Simulation summary

CuNiS4 (C2/c); r2SCAN+rVV10; bulk over shear modulus: 1.53; longitudinal sound speed: 4.25 km/s; transverse sound speed: 2.51 km/s; mean sound speed: 2.78 km/s; Debye temperature: 317 K; minimum lattice thermal conductivity: 0.76 W/(m K)
Ge1 La2 O2 S3 (Pnma, no. 62); r2SCAN; bulk over shear modulus: 1.77; longitudinal sound speed: 5.05 km/s; transverse sound speed: 2.87 km/s; mean sound speed: 3.19 km/s; Debye temperature: 351 K; minimum lattice thermal conductivity: 0.82 W/(m K)
Pd1 Si2 Ti2 (P4/mbm, no. 127); r2SCAN (remark: metallic, and in good metals electrons carry most of the heat); bulk over shear modulus: 1.63; longitudinal sound speed: 7.22 km/s; transverse sound speed: 4.19 km/s; mean sound speed: 4.65 km/s; Debye temperature: 565 K; minimum lattice thermal conductivity: 1.4 W/(m K)
Ir1 Nb2 Ti1 (Ama2, no. 40); r2SCAN (remark: metallic, and in good metals electrons carry most of the heat); bulk over shear modulus: 2.32; longitudinal sound speed: 5.66 km/s; transverse sound speed: 2.96 km/s; mean sound speed: 3.31 km/s; Debye temperature: 387 K; minimum lattice thermal conductivity: 0.99 W/(m K)